r2SCAN meta-GGA run on WSeTe, free-standing 2D crystal finished: calculated smallest valence-to-conduction band gap at the same k-point = 1.306 eV
DFT (PBE) run on Ti4FeBSi (Cmc21) finished: heat of formation = -0.39 eV atom⁻¹